Simulation summary

According to r2SCAN, Y2PtAu (space group Fm-3m) has a nearest-neighbour bond length d(Y–Au) of 3.06 angstrom and a nearest-neighbour bond length d(Y–Pt) of 3.06 angstrom.
At the r2SCAN level, CaAu3Bi (space group Cmcm) shows a number of electrons in occupied 5d states per Au atom of 9.8, an occupied Au 5d band center relative to the Fermi level of -4.44 eV, a number of electrons in occupied 6s states per Bi atom of 1.9, an occupied Bi 6s band center relative to the Fermi level of -11.04 eV, a number of electrons in occupied 6p states per Bi atom of 3.3 and an occupied Bi 6p band center relative to the Fermi level of -3.43 eV.
According to r2SCAN+rVV10, AcPuN2I (space group P21/m) has an energy above the convex hull of 1 meV per atom, a cohesive energy (E_coh) of 5.35 eV/atom, a ρ of 8.27 g/cm3 and a formation enthalpy with spin-orbit coupling of -1.648 eV/atom.
At the r2SCAN level, MgMnSn (space group Pnma) shows a bandgap calculated with spin–orbit coupling (SOC) of 0.00 eV.
According to r2SCAN, YCoAl3 (space group Pnma) has a DOS(EF) of 0.45 per eV per atom.
At the r2SCAN level, monoclinic Ge₂La₂Ni (space group C2/m, #12) shows a resistivity–mean free path product along the worst axis of 110 ×10⁻¹⁶ Ω m².
At the r2SCAN level, Ta3RuN (space group Cmcm) shows a zz component of the Ru electric-field-gradient tensor in its principal axis system of -9.20 ×10²¹ V/m², an asymmetry parameter η of the Ru EFG tensor of 0.81, an absolute value of eQV_zz/h at the ruthenium nucleus of 102 MHz, a highest Ru NQR frequency of 27.9 MHz, a zz component of the N electric-field-gradient tensor in its principal axis system of -0.62 ×10²¹ V/m² and an asymmetry parameter η of the N EFG tensor of 0.69.
At the r2SCAN level, tetragonal Ag₂F₅Rb₂ (space group P4/mmm, #123) shows a calculated Eg of 0.0 eV.
At the r2SCAN+rVV10 level, monoclinic La₂Sb₄ScZr (space group P2/m, #10) shows a zz component of the Sc electric-field-gradient tensor in its principal axis system of 0.56 ×10²¹ V/m², an asymmetry parameter η of the Sc EFG tensor of 0.83, an absolute value of eQV_zz/h at the scandium nucleus of 2.99 MHz, a highest Sc NQR frequency of 0.594 MHz, a zz component of the Zr electric-field-gradient tensor in its principal axis system of 1.39 ×10²¹ V/m² and an asymmetry parameter η of the Zr EFG tensor of 0.49.
According to r2SCAN+rVV10, triclinic C₁₆H₁₀S₂ (space group P1̄, #2) has an average volume per atom of 11 Å³/atom.
At the r2SCAN+U level, cubic CrF₆KTl₂ (space group Fm3̄m, #225) shows a magnetic polarization J of 0.21 T.
At the r2SCAN level, Cs3YTa2O8 (space group P-3m1) shows a CBM effective mass of 0.49 m_e.